HSE06 on r²SCAN geometries predicts that an O atom (bonded to 1 In, 2 Ga and 1 Zn; 3.69 Å from the defect) at an O vacancy with one H 2.4 Å away (charge -1; as H on metal; the missing O was bonded to 1 Ga and 2 Zn; the metals nearest to the vacant site are Zn at 1.5 Å, Ga at 1.6 Å, Zn at 1.6 Å, Zn at 3.5 Å and Ga at 3.6 Å) in amorphous InGaZnO4 of low density (5.24 g/cm³) (remark: such values missed their lab check; a learned potential made the glass; metals trap two of the electrons, and in HSE06 such forms are almost never as stable as charge +1) has a C_Q(¹⁷O) of 4.03 MHz.
PBEsol at r²SCAN's lattice predicts that a defect pair of a Ga-on-Al substitution and the N self-interstitial (Ga_Al–Nᵢ) in Al1 N1 (charge +1, Cs symmetry, local vibrational mode: the only one, mainly a stretch of N-N) has an ω_harm of 1497 cm-1.
LAK on r²SCAN geometries predicts that an O atom (neighbours Ga at 1.88 Å (which has 4 O), In at 2.11 Å (3 O), In at 2.23 Å (6 O), In at 2.47 Å (6 O); 3.99 Å from the defect) at an O vacancy holding one H (charge 0; as H on metal; the missing O was bonded to 2 In and 2 Ga; nearest metals Ga at 1.9 Å, Ga at 2.1 Å, In at 2.2 Å, In at 2.6 Å and Ga at 3.4 Å) in amorphous In-Ga oxide (In:Ga = 2:1) (remark: not checked against measurements; a learned potential made the glass; the structure isn't a minimum in HSE06; it may ionize in a larger cell; this form is never the stable one in HSE06) has a ¹⁷O isotropic hfcc of -47.8 MHz, a principal ¹⁷O HFCC (smallest in magnitude) of -38.9 MHz, a principal ¹⁷O hyperfine coupling constant of intermediate magnitude of -39.3 MHz and a principal ¹⁷O HFCC (largest in magnitude) of -65.1 MHz.
LAK on r²SCAN geometries predicts that a Ga atom (neighbours O at 1.83, 1.85, 1.93, 1.99 and 2.18 Å; nearest metal Zn at 2.94 Å; 4.87 Å from the defect) at an O vacancy holding one H (charge 0; as H on metal; the missing O was bonded to 3 Ga; nearest metals Ga at 1.9 Å, Ga at 2.0 Å, Ga at 2.4 Å, Zn at 2.9 Å and Zn at 3.4 Å) in amorphous Ga-Zn oxide (Ga:Zn = 1:1) (remark: a learned potential made the glass; it may ionize in a larger cell; this form is never the stable one in HSE06) has a s-like net spin within the atom's PAW radius of 0.004 electrons, an atomic p spin population (PAW sphere) of 0.001 electrons and a net spin of d character in the atom's projector augmented-wave sphere of 0.000 electrons.
r2SCAN predicts that cubic ZnS:I (F-43m) with I_S on 3.12% of S sites, 8.0×10²⁰ cm⁻³ (periodically repeated neutral dopants, lattice constants fixed at the undoped r2SCAN values, no SOC) (remark: not checked against measurements; the sampled k-points may miss some valleys) has a Fermi level position above the CBM of 0.983 eV.
r²SCAN+rVV10 gives the reaction Si-N + H2S → Si-SH + H-N of one molecule with one Si-N bond in SiOCN (amorphous, 11 at% H, model formula Si₄₀O₄₀N₁₈C₁₀H₁₄) (pre-reaction complex at a typical Si–N bond (1.74 Å), Si coordinated by 2 O and 2 N, leaving N coordinated by 3 Si, angles to the bond 107° and 124°) (remark: the glass is a bond-switching model) a q_Bader(attacked Si) of 3.18 e, an atoms-in-molecules (AIM) net charge of the leaving nitrogen of -2.32 e, a net atomic charge of the molecule's S from Bader analysis of 0.02 e and a net Bader charge on the transferring H of 0.03 e.
LC-ωPBE-D3(BJ)/SMD//B3LYP-D4 gives aqueous hydrolysis of the Si–P bond in the Si(OH)₃–PH₂ cluster model of P-doped Si (3 additional explicit water molecules, pure water, associative mechanism) (remark: this method missed its lab check) a ΔG of the product complex vs. separated reactants (25 °C) of -64.4 kJ/mol.
one-shot HSE06 on r²SCAN+rVV10 orbitals and geometries gives a freestanding (101)-oriented tetragonal ZrO₂ (P42/nmc) thin film with a thickness of 6 cation layers (3.6 × 3.6 × 5.2 Å cell setting, bare surfaces, 1 Zr replaced by Mg in the topmost cation layer and 1 O removed from the slab per 45 Å² cell) (remark: the same calculation in r2SCAN+rVV10 missed its lab check; the doped film is only metastable with the dopants in the middle; includes a rearrangement of a face with the dopants in the middle) a Mg dopant segregation energy from the center of the film (negative favors segregation) of -1.045 eV per Mg.
transition-state theory on RPBE with r²SCAN+rVV10's prefactor gives Ag/Ru(0001) (single adatom, 1.5% biaxial tensile strain) (remark: not checked against measurements; only a scale, as the barrier is under 3 kT) an adatom hop rate per path along the easy diffusion direction at 25 °C of 1.2e+11 s⁻¹, an adatom hop rate per path along the easy diffusion direction at 100 °C of 1.9e+11 s⁻¹, an adatom hop rate per path along the easy diffusion direction at 250 °C of 3.2e+11 s⁻¹ and an adatom hop rate per path along the easy diffusion direction at 400 °C of 4.3e+11 s⁻¹.
r²SCAN+rVV10 predicts that MoSSe (Se-Mo-S upward) sliding atop MoSSe (S-Mo-Se upward) from AbA BcB to AbA CaC stacking (layers pressed together at 1 GPa, registry given from bottom to top, anions as capital letters) (remark: not checked against measurements) has a shear domain wall energy γDW from the Frenkel-Kontorova model of 1.004 eV/nm, a tensile-type domain boundary energy (Frenkel-Kontorova) of 1.627 eV/nm and a tensile domain wall thickness in the FK model of 5.88 nm.
PBEsol on r²SCAN geometries predicts that B on Ti's site in amorphous Ti35Al15N50 (mean over sites) (remark: not checked against measurements; a learned potential made the glass; some hops differ from the host atom's; only 2 sites gave a value; sites were chosen for an easy hop of the host's atom) has a defect-pair binding energy with a neighbouring V_Ti (positive: attractive, negative: repulsive) of 0.44 eV.
r²SCAN+rVV10//rev-vdW-DF2 predicts that CHC(C)OH adsorbed on Ir(100) (remark: the same calculation in rev-vdW-DF2 missed its lab check) has an energy of formation from CH₄(g), H₂O(g) and H₂(g) of 3.25 eV.
r2SCAN gives interstitial Pd in ScAl7N8 in Cm (an ordered alloy) (remark: the spin is unsure; a lower state may be missing) a number of unpaired electrons (q = -2) of 0.0, a Pd local moment for q = +3 (PAW sphere) of 0.36 Bohr magnetons, a Pd local moment for q = +2 (PAW sphere) of 0.91 Bohr magnetons, a Pd local moment for q = +1 (PAW sphere) of 0.48 Bohr magnetons and a Pd local moment for q = -1 (PAW sphere) of 0.20 Bohr magnetons.
HSE06-D3(BJ)//r²SCAN+rVV10 predicts that the reaction Zr* + F* + CH3OH(g) → Zr(OCH3)* + HF(g) at a top Zr atom (originally bonded to 6 F) on a-ZrF₄ (A = 1.39 nm² per surface cell) (remark: not checked against measurements; one site of one small amorphous model) has a reaction energy for uptake of the ligand of -0.02 eV.
r2SCAN predicts that an In atom (bonded to 5 O; 3.49 Å from the defect) at an O vacancy with one H 3.9 Å away (charge -1; as H on metal; the missing O was bonded to 2 In and 1 Zn; the metals nearest to the vacant site are Ga at 1.1 Å, Zn at 1.8 Å, Zn at 2.0 Å, In at 3.3 Å and Zn at 3.4 Å) in amorphous In-Ga-Zn oxide (In:Ga:Zn = 3:1:1) (remark: not checked against measurements; a learned potential made the glass; it may ionize in a larger cell; metals trap two of the electrons, and in HSE06 such forms are almost never as stable as charge +1; without the cell's charged background, about 0.2 eV higher per unit of positive charge; with the core hole its sign may differ) has an In 1s BE shift (initial state only) vs. mean In BE of the defect-free film of 0.06 eV and an initial-state ΔBE(In 1s) vs. the same atom without the defect of -0.28 eV.
harmonic transition-state theory on RPBE//rev-vdW-DF2 gives the reaction Al(CH3CH(CH2)CH3)2(iPr-amd)* → Al(CH3CH(CH2)CH3)(iPr-amd)* + CH3CH(CH2)CH3* on Al/Cu-terminated θ-CuAl2(101) (iPr-amd: N,N'-diisopropylacetamidinate) a log10 of the site-normalized backward rate constant in s⁻¹ at unit coverages, 300 °C of -2.0 and a log₁₀ of the surface reaction probability per collision from the gas phase at 300 °C of -24.0.